Simulation summary

Calculations on a Ga vacancy defect (VGa) in ZB gallium arsenide (charge -2, spin 1/2, about C3v symmetry, nucleus: As with 3 Ga at 2.43 to 2.44 Å, 3.7 Å from the atom with the most spin, mean of 3 alike) with PBEsol on HSE06 geometries (remark: sensitive to the k-mesh; the isotropic part lacks core polarization; in a test radical the isotropic part was over 25% off the all-electron value) yield a Fermi contact hyperfine constant of ⁷⁵As of 53.3 MHz and an axial hyperfine interaction parameter b for ⁷⁵As (where A∥ = a + 2b) of 10.1 MHz.
Calculations on Pt incorporated on the Si sublattice (PtSi) in 4H-silicon carbide (4H structure, h site of the Si sublattice, defect charge +2, 1 × 10^20 defects per cm³, scattering by free carriers omitted) with PBEsol (partly with r2SCAN force constants) + T-matrix and Boltzmann transport (remark: the same calculation in r2SCAN missed its lab check on dopants that give free carriers; the defect's scattering is probably a little low; from a small supercell, whose images affect the defect strongly) yield a κL (⊥ c, 300 K) of 133 W m⁻¹ K⁻¹ and a c-axis lattice thermal conductivity κL at 300 K of 118 W m⁻¹ K⁻¹.
With transition-state theory on optB88-vdW//r2SCAN+rVV10, we obtain for pentanenitrile adsorbed on amorphous Al2O3 with 7.2 OH per 100 Å² of surface (1.11 nm² supercell) (remark: not checked against measurements; one patch of a glass that a learned potential made; the slab has a lower form) an Arrhenius Ea for molecular desorption at 250 °C of 1.17 eV, a decadic logarithm of the molecular desorption rate constant in s⁻¹ at 150 °C of 3.8, a decadic logarithm of the molecular desorption rate constant in s⁻¹ at 250 °C of 6.5, a decadic logarithm of the molecular desorption rate constant in s⁻¹ at 350 °C of 8.3 and a decadic logarithm of the molecular desorption rate constant in s⁻¹ at 450 °C of 9.5.
Calculations on an O vacancy defect (VO) in monoclinic hafnia (q = 0, 4-fold coordinated O site, host O–Hf bond lengths 2.14–2.25 Å) with r²SCAN (remark: such values missed their lab check, which had only other elements; the frozen core may make Hf's shifts 10 to 20% too large) yield a hafnium 4f initial-state core-level shift (CLS) in binding energy with respect to the pristine crystal, for the one atom with the lower value among 2 inequivalent types 2.1 Å from the center of the defect of -0.28 eV, an initial-state ΔEB(Hf 4f) w.r.t. perfect crystal (one atom at r = 2.1 Å from defect center, higher-valued of 2 site types at this r) of -0.11 eV, a hafnium 4f initial-state core-level shift (CLS) in binding energy with respect to the pristine crystal, for the one atom with the lower value among 2 inequivalent types 2.2 Å from the center of the defect of -0.30 eV and an initial-state ΔEB(Hf 4f) w.r.t. perfect crystal (one atom at r = 2.2 Å from defect center, higher-valued of 2 site types at this r) of -0.11 eV.
With r2SCAN with half a core hole, we obtain for an O atom (neighbours Ga at 1.82 Å (which has 4 O), Zn at 1.99 Å (4 O), In at 2.09 Å (5 O)) in amorphous InGaZnO4 of low density (5.53 g/cm³) (defect-free, quenched sample 3, 1 eV broadening, energy scale calibrated to ZnO's measured peak) (remark: such values missed their lab check; a learned potential made the glass) a X-ray absorption onset E_onset at the O K edge (0.25 Mb criterion) of 532.34 eV, a center of gravity of the O K-edge absorption from 528 to 548 eV of 538.85 eV, an energy of the 1st of 3 peaks in the oxygen K-edge X-ray absorption spectrum of 536.2 eV, an E_peak (O K-edge XAS, 2nd of 3 peaks) of 538.9 eV and an O K-edge absorption peak energy (3rd of 3 peaks) of 544.1 eV.
With r2SCAN ΔSCF, we obtain for a vacancy–Si defect pair (VN–SiB) in boron nitride (BN) [F-43m] (charge -2, atom: N with 3 B at 1.52 to 1.53 Å and 1 Si at 2.04 Å, 2.0 Å from the defect) (remark: such values missed their lab check) a ΔEB(N 1s) relative to the perfect crystal of -2.36 eV, an initial-state term of ΔEB(N 1s) (defective minus perfect crystal) of -2.22 eV and a screening contribution to the N 1s binding-energy shift with respect to the pristine crystal of -0.14 eV.
With ωB97M-V/SMD//B3LYP-D4, we obtain for the first intermediate on the reaction profile for Ga-As bond breaking in water with HCl as the etchant (GaAs represented by the GaCl2(H2O)-AsH2 cluster) (3 further explicit waters, etchant at 1 mol/L, its parts already together, a path on which the metal first binds the new group; at this point: with the bond whole and a new group other than water on the metal) a Ga-As Wiberg bond order (bond to the leaving group) of 0.94, a charge of the central Ga in Knizia's intrinsic atomic orbital scheme of 0.61 e and a partial charge on the leaving arsenic from intrinsic atomic orbital analysis of -0.10 e.
Calculations on H_i near the amorphous SiO2/amorphous InGaZnO4 interface, model 2 (5.1 Å deep in the amorphous InGaZnO4 measured from interface #2, number of bonds: 1 to O for charge +1 e, 1 to Ga for charge -1 e) with HSE06 (remark: one site in one model; shallow levels aren't counted) yield an equilibrium charge state over the entire bandgap of amorphous InGaZnO4 of 1 e.